DFT (PBEsol) gives orthorhombic SnHfS$_4$ (space group Cmmm) (at p = 1.5 GPa) an average volume per atom of 22.3 Å³ per atom.